Calculated properties

Formula, Space group, System, Functional, Remark, Result
4H-CSi, "P6₃mc, #186", "vacancy–C defect pair (v_Si–C_Si), on the hexagonal site of Si and the quasi-cubic site of Si, net spin 0 μB at charge 0 and 1 μB at charge -1, in a metastable form at charge -1", HSE, the spin is unsure; may be a broken-symmetry spin state; such energies were too low in their lab check, "vertical PL energy, conduction band electron captured by the defect at q = 0 1.27 eV; Franck-Condon photoionization energy for electron release from charge -1 1.89 eV; classical (Franck-Condon) emission energy for radiative hole capture at charge -1 1.25 eV; vertical valence-band-to-defect transition energy, initial charge 0 1.87 eV"
rutile GeO₂, "P4₂/mnm, #136", "Mo atom occupying a Ge lattice site, net spin 0 μB at charge +2 and 1 μB at charge +1", HISS, such values missed their lab check, "vertical PL energy, conduction band electron captured by the defect at q = +2 2.79 eV; Franck-Condon photoionization energy for electron release from charge +1 4.98 eV; classical (Franck-Condon) emission energy for radiative hole capture at charge +1 0.06 eV; vertical valence-band-to-defect transition energy, initial charge +2 2.25 eV"
monoclinic ZrO2, P21/c, "Zn on Zr's site, net spin 1 μB at charge -1 and 0 μB at charge -2", r²SCAN, one charge is never the lowest (negative U); such energies were too low in their lab check, "vertical PL energy, conduction band electron captured by the defect at q = -1 2.64 eV"
C, "Fd3̄m, #227", "In substitutional, net spin 1 μB at charge 0 and 0 μB at charge -1", DD-r2SCAN, such values missed their lab check, "vertical PL energy, conduction band electron captured by the defect at q = 0 3.60 eV; Franck-Condon photoionization energy for electron release from charge -1 3.98 eV; classical (Franck-Condon) emission energy for radiative hole capture at charge -1 1.61 eV; vertical valence-band-to-defect transition energy, initial charge 0 1.98 eV"
bixbyite In2O3, Ia-3, "Te on O's site, net spin 0 μB at charge +6 and 1 μB at charge +5, in a metastable form at charge +6", DD-r2SCAN, it has rearranged away from the named sites; a lower state was found; one charge is never the lowest (negative U); an unsure charge correction; the host also self-traps holes; such values missed their lab check, classical (Franck-Condon) emission energy for radiative hole capture at charge +5 0.07 eV
monoclinic HfO₂, -, "La–C defect pair (La_Hf–C_O), on the O site with 3 Hf neighbours at a mean 2.08 Å, net spin 0 μB at charge +3 and 1 μB at charge +2", HSE, it has rearranged away from the named sites; such energies were too low in their lab check, "vertical PL energy, conduction band electron captured by the defect at q = +3 1.37 eV; Franck-Condon photoionization energy for electron release from charge +2 4.19 eV"
rutile TiO2, P42/mnm, "Ir on Ti's site, net spin 3 μB at charge +2 and 2 μB at charge +1", DD-r2SCAN, depends on the cell's size; the host also self-traps holes; such values missed their lab check, "classical (Franck-Condon) emission energy for radiative hole capture at charge +1 0.30 eV; vertical valence-band-to-defect transition energy, initial charge +2 1.94 eV"
AlN, -, "Pd atom occupying an Al lattice site, net spin 1 μB at charge -2 and 0 μB at charge -3", HISS, such values missed their lab check, "vertical PL energy, conduction band electron captured by the defect at q = -2 0.59 eV; Franck-Condon photoionization energy for electron release from charge -3 2.40 eV; classical (Franck-Condon) emission energy for radiative hole capture at charge -3 4.22 eV; vertical valence-band-to-defect transition energy, initial charge -2 6.02 eV"
cubic Y2O3, Ia-3, "vanadium (V, which isn't a vacancy) on Y's site, on the Y site with 6 O neighbours at a mean 2.28 Å, net spin 1 μB at charge +1 and 2 μB at charge 0", HISS, such values missed their lab check, "vertical PL energy, conduction band electron captured by the defect at q = +1 2.35 eV; Franck-Condon photoionization energy for electron release from charge 0 4.99 eV"
Si, -, "Si self-interstitial, net spin 1 μB at charge +1 and 0 μB at charge 0, in a metastable form at charge +1", DD-r2SCAN, one charge is never the lowest (negative U); such values missed their lab check, "vertical PL energy, conduction band electron captured by the defect at q = +1 0.32 eV; Franck-Condon photoionization energy for electron release from charge 0 1.10 eV; vertical valence-band-to-defect transition energy, initial charge +1 0.83 eV"
alpha-Al₂O₃, "R3̄c, #167", "Li atom occupying an Al lattice site, net spin 2 μB at charge +2 and 1 μB at charge +1", DD-r2SCAN, such values missed their lab check, "vertical PL energy, conduction band electron captured by the defect at q = +2 7.12 eV; vertical valence-band-to-defect transition energy, initial charge +2 3.03 eV"
hexagonal La₂O₃, "P3̄m1, #164", "Sn atom occupying a La lattice site, net spin 0 μB at charge +1 and 1 μB at charge 0, in a metastable form at charge +1", r²SCAN, one charge is never the lowest (negative U); such energies were too low in their lab check, "vertical PL energy, conduction band electron captured by the defect at q = +1 0.86 eV; Franck-Condon photoionization energy for electron release from charge 0 3.29 eV"
MgO, Fm-3m, "Tc on Mg's site, net spin 3 μB at charge +2 and 2 μB at charge +1", HSE, such energies were too low in their lab check, "vertical PL energy, conduction band electron captured by the defect at q = +2 2.43 eV; Franck-Condon photoionization energy for electron release from charge +1 4.79 eV; classical (Franck-Condon) emission energy for radiative hole capture at charge +1 1.75 eV; vertical valence-band-to-defect transition energy, initial charge +2 4.11 eV"
beta-N₄Si₃, -, "P–Ge defect pair (P_Si–Ge_Si), net spin 1 μB at charge 0 and 0 μB at charge -1, in a metastable form at charge -1", DD-r2SCAN, one charge is never the lowest (negative U); such values missed their lab check, "vertical PL energy, conduction band electron captured by the defect at q = 0 0.56 eV; Franck-Condon photoionization energy for electron release from charge -1 3.69 eV; classical (Franck-Condon) emission energy for radiative hole capture at charge -1 3.26 eV; vertical valence-band-to-defect transition energy, initial charge 0 6.39 eV"
HfO₄Zr, "Pc, #7", "Sb atom occupying a Hf lattice site, net spin 0 μB at charge +1 and 1 μB at charge 0", DD-r2SCAN, one charge is never the lowest (negative U); the host also self-traps holes; such values missed their lab check, "classical (Franck-Condon) emission energy for radiative hole capture at charge 0 2.44 eV; vertical valence-band-to-defect transition energy, initial charge +1 5.69 eV"
alpha-quartz O₂Si, -, "Li–C defect pair (Liᵢ–C_O), net spin 2 μB at charge +1 and 1 μB at charge 0, in a metastable form at charge +1", HSE, a lower electronic state was found; the pair isn't bound at some charges; such energies were too low in their lab check, "vertical PL energy, conduction band electron captured by the defect at q = +1 4.60 eV; Franck-Condon photoionization energy for electron release from charge 0 7.40 eV; classical (Franck-Condon) emission energy for radiative hole capture at charge 0 0.43 eV; vertical valence-band-to-defect transition energy, initial charge +1 3.23 eV"